Computed values

Rb2LiLuF6 (Fm-3m); DFT (r2SCAN); distance to the next valence band: 0.00 eV
monoclinic Na3PaGe2S6 (C2/m, no. 12); DFT (r2SCAN); distance to the next valence band: 0.45 eV
monoclinic Li5TiP3 (C2/c, no. 15); DFT (r2SCAN); distance to the next valence band: 0.02 eV
tetragonal ZnIn2F4 (I4/mmm, no. 139); DFT (r2SCAN); distance to the next valence band: 0.14 eV
triclinic BaGeB2S6 (P1, no. 1); DFT (r2SCAN); distance to the next valence band: 0.15 eV
monoclinic (NO)(SO3Cl) (P2_1/c, no. 14); r2SCAN+rVV10; distance to the next valence band: 0.00 eV
hexagonal ErAl3C3 (P6_3/mmc, no. 194); DFT (r2SCAN); distance to the next valence band: 0.20 eV
TlCu2NbS4 (Ama2); DFT (r2SCAN); distance to the next valence band: 0.02 eV